Q: What does DD-r2SCANH with spin-orbit coupling give for CaBi2O6 in P-31m?
A: The bandgap difference (lowest direct − fundamental, DD-r2SCANH) is 0.19 eV.

Q: What does DD-r2SCANH with spin-orbit coupling give for BaGe6N8 in Imm2?
A: The bandgap difference (lowest direct − fundamental, DD-r2SCANH) is 0.38 eV.

Task: estimate the DD-r2SCANH with spin-orbit coupling result for MgZr2O5 in Cmcm.
Answer: bandgap difference (lowest direct − fundamental, DD-r2SCANH) 0.13 eV

Task: estimate the DD-r2SCANH with spin-orbit coupling result for Ge4TeS3 in P-1.
Answer: bandgap difference (lowest direct − fundamental, DD-r2SCANH) 0.09 eV

Task: estimate the DD-r2SCANH with spin-orbit coupling result for Ag2GeO3 in P2_12_12_1.
Answer: bandgap difference (lowest direct − fundamental, DD-r2SCANH) 0.02 eV

Q: What does DD-r2SCANH with spin-orbit coupling give for Lu2Hf2O7 in C2/m?
A: The bandgap difference (lowest direct − fundamental, DD-r2SCANH) is 0.20 eV.

Task: estimate the DD-r2SCANH result for Ca2Al2O5 in Ima2.
Answer: bandgap difference (lowest direct − fundamental, DD-r2SCANH) 0.00 eV

Q: What does DD-r2SCANH with spin-orbit coupling give for BaCdAsF in P4/nmm?
A: The bandgap difference (lowest direct − fundamental, DD-r2SCANH) is 0.00 eV.

Task: estimate the DD-r2SCANH with spin-orbit coupling result for Cu2CdSiSe4 in Pmn2_1.
Answer: bandgap difference (lowest direct − fundamental, DD-r2SCANH) 0.00 eV

Q: What does DD-r2SCANH with spin-orbit coupling give for AgAsO4 in C2/c?
A: The bandgap difference (lowest direct − fundamental, DD-r2SCANH) is 0.02 eV.

Q: What does DD-r2SCANH with spin-orbit coupling give for RbCuO2 in Cmcm?
A: The bandgap difference (lowest direct − fundamental, DD-r2SCANH) is 0.37 eV.

Task: estimate the DD-r2SCANH with spin-orbit coupling result for Mg2In2Te5 in P-3m1.
Answer: bandgap difference (lowest direct − fundamental, DD-r2SCANH) 0.00 eV

Q: What does DD-r2SCANH with spin-orbit coupling give for ilmenite AgSbO3 in R-3?
A: The bandgap difference (lowest direct − fundamental, DD-r2SCANH) is 0.02 eV.

Task: estimate the DD-r2SCANH with spin-orbit coupling result for GaP.
Answer: bandgap difference (lowest direct − fundamental, DD-r2SCANH) 0.66 eV

Q: What does DD-r2SCANH with spin-orbit coupling give for Rb2Pt(CN)4 in Imma?
A: The bandgap difference (lowest direct − fundamental, DD-r2SCANH) is 0.00 eV.

Task: estimate the DD-r2SCANH with spin-orbit coupling result for rutile SnO2.
Answer: bandgap difference (lowest direct − fundamental, DD-r2SCANH) 0.00 eV

Q: What does DD-r2SCANH with spin-orbit coupling give for MgZn4Te5 in P3m1?
A: The bandgap difference (lowest direct − fundamental, DD-r2SCANH) is 0.00 eV.

Q: What does DD-r2SCANH with spin-orbit coupling give for cinnabar (HgS)?
A: The bandgap difference (lowest direct − fundamental, DD-r2SCANH) is 0.07 eV.

Q: What does DD-r2SCANH give for orthorhombic PrGaO3 (remark: 4f levels left out)?
A: The bandgap difference (lowest direct − fundamental, DD-r2SCANH) is 0.04 eV.

Task: estimate the DD-r2SCANH with spin-orbit coupling result for Mg2CdO3 in I4/mmm.
Answer: bandgap difference (lowest direct − fundamental, DD-r2SCANH) 1.47 eV

Q: What does DD-r2SCANH with spin-orbit coupling give for Lu3AlO6 in R-3?
A: The bandgap difference (lowest direct − fundamental, DD-r2SCANH) is 0.16 eV.

Task: estimate the DD-r2SCANH with spin-orbit coupling result for Ga2SiTe in P-4m2.
Answer: bandgap difference (lowest direct − fundamental, DD-r2SCANH) 0.87 eV

Task: estimate the DD-r2SCANH with spin-orbit coupling result for Ga2Si2O7 in P2_1/c.
Answer: bandgap difference (lowest direct − fundamental, DD-r2SCANH) 0.03 eV

Task: estimate the DD-r2SCANH with spin-orbit coupling result for Hf3TiO8 in P-1.
Answer: bandgap difference (lowest direct − fundamental, DD-r2SCANH) 0.06 eV

Q: What does DD-r2SCANH give for Tb2H4Se in R-3m (remark: 4f levels left out)?
A: The bandgap difference (lowest direct − fundamental, DD-r2SCANH) is 0.25 eV.

Q: What does DD-r2SCANH with spin-orbit coupling give for Mg3Hg2Se5 in C2?
A: The bandgap difference (lowest direct − fundamental, DD-r2SCANH) is 0.00 eV.

Q: What does DD-r2SCANH with spin-orbit coupling give for CuZn2GaTe4 in I-42m?
A: The bandgap difference (lowest direct − fundamental, DD-r2SCANH) is 0.00 eV.

Q: What does DD-r2SCANH with spin-orbit coupling give for Mg5ZnN4 in Pmmn?
A: The bandgap difference (lowest direct − fundamental, DD-r2SCANH) is 0.07 eV.

Task: estimate the DD-r2SCANH with spin-orbit coupling result for alpha-Zr2O(PO4)2.
Answer: bandgap difference (lowest direct − fundamental, DD-r2SCANH) 0.19 eV

Task: estimate the DD-r2SCANH with spin-orbit coupling result for PaTaO5 in C2/c.
Answer: bandgap difference (lowest direct − fundamental, DD-r2SCANH) 0.00 eV

Q: What does DD-r2SCANH with spin-orbit coupling give for Y3InSe6 in Cmc2_1?
A: The bandgap difference (lowest direct − fundamental, DD-r2SCANH) is 0.22 eV.

Q: What does DD-r2SCANH with spin-orbit coupling give for Mg8ZnN6 in P6_3/mcm?
A: The bandgap difference (lowest direct − fundamental, DD-r2SCANH) is 0.00 eV.